Computed values

[GGA-PBEsol] Hg2SiTe4 (#1): hole mass (harmonic mean over directions) = 0.582 m_e, energy relative to the I-4 order = 60.98 meV/atom
[vdW-DF-cx] C24H20ClNO2Se2 (#2) (remark: doubtful): hole mass (harmonic mean over directions) = 5.715 m_e
[r²SCAN] defect chalcopyrite mercury indium selenide: hole mass (harmonic mean over directions) = 0.270 m_e
[r2SCAN+D3(BJ)] C6H8As2 (#14), under 8 GPa: hole mass (harmonic mean over directions) = 0.320 m_e
[HSE] CaC2N2S2 (#15) (remark: doubtful): hole mass (harmonic mean over directions) = 1.229 m_e
[GGA-PBEsol] KYIn2Cl6 (R3), +3% shear strain between [1-100] and [0001]: hole mass (harmonic mean over directions) = 2.696 m_e, energy relative to the unstrained cell = 0.520 meV/atom, shear stress = 0.171 GPa
[MS-B86bl] cesium hexachloroniobate(V) (CsNbCl6) (#216) (remark: doubtful): hole mass (harmonic mean over directions) = 5.971 m_e
[r2SCAN+D3(BJ)] W2MoSe3STe2 (#1), P1 ordering, 46% unlike pairs: hole mass (harmonic mean over directions) = 0.935 m_e, energy relative to the Cm order with 42% unlike pairs = 4.952 meV/atom